Computed values

B2GP-PLYP-D3(BJ)//ωB97X-D3(BJ) gives gaseous AlMe(hfac) (name: (hexafluoroacetylacetonato)(methyl)aluminium) (remark: not checked against measurements) a vertical IE of 7.31 eV, an AIE of 6.89 eV and a vertical first electron affinity of 0.96 eV.